- Ti$_4$N$_5$ in I4/m: r2SCAN, for the best-conducting or the mean polarisation lowest plasmon energy (best-conducting or mean polarization) 1.21 eV
- ZnAl$_2$Zr$_7$N$_{11}$ in P31m, wavelength: 555, thickness: 200: r2SCAN, for the best-conducting or the mean polarisation (remark: above a zero of ε1 at 0.64 eV that is too damped to count) lowest plasmon energy (best-conducting or mean polarization) 15.74 eV
- Li17Mg5Pd7Ge7Te4 in R3m, wavelength: 633, thickness: 10: r2SCAN+rVV10, for the best-conducting or the mean polarisation lowest plasmon energy (best-conducting or mean polarization) 2.07 eV
- CuAl2 in Immm: r2SCAN, for the best-conducting or the mean polarisation lowest plasmon energy (best-conducting or mean polarization) 16.31 eV
- Li$_2$Ca$_2$N in R-3m: r2SCAN+rVV10, for the best-conducting or the mean polarisation lowest plasmon energy (best-conducting or mean polarization) 2.39 eV
- K$_2$MgSb in Cmcm: r2SCAN, for the best-conducting or the mean polarisation (remark: above a zero of ε1 at 0.79 eV that is too damped to count) lowest plasmon energy (best-conducting or mean polarization) 9.07 eV
- K$_6$ScHf$_2$Te$_6$Cl$_3$ in P-31m, wavelength: 555, thickness: 200: r2SCAN+rVV10, for the best-conducting or the mean polarisation lowest plasmon energy (best-conducting or mean polarization) 1.03 eV
- SrTaN$_2$ in R-3m: r2SCAN, for the best-conducting or the mean polarisation (remark: above a zero of ε1 at 1.88 eV that is too damped to count) lowest plasmon energy (best-conducting or mean polarization) 13.88 eV
- LiMg6Ga3 in P63mc, wavelength: 300, thickness: 10: PBEsol, for the best-conducting or the mean polarisation lowest plasmon energy (best-conducting or mean polarization) 11.84 eV
- Ca$_6$Ta$_7$N$_{14}$ in R-3: r2SCAN, for the best-conducting or the mean polarisation lowest plasmon energy (best-conducting or mean polarization) 1.74 eV
- Sc$_2$Ta$_2$C$_3$N in I4/mmm: r2SCAN, for the best-conducting or the mean polarisation (remark: above a zero of ε1 at 1.32 eV that is too damped to count) lowest plasmon energy (best-conducting or mean polarization) 16.32 eV
- SrLa$_3$Te$_4$ in Pm-3m: r2SCAN+rVV10, for the best-conducting or the mean polarisation (remark: above a zero of ε1 at 1.81 eV that is too damped to count) lowest plasmon energy (best-conducting or mean polarization) 10.32 eV